DFT results

cubic intermetallic RuAl in No. 221, Ru-site Y (YRu), chemical potentials bounded by the elemental phases or spontaneous vacancy formation, competing compounds not considered by r²SCAN (remark: not checked against measurements) -> dissolution energy of Y from bulk Y (Ru-rich) 1.52 eV, dissolution energy of Y from bulk Y (Al-rich) 0.10 eV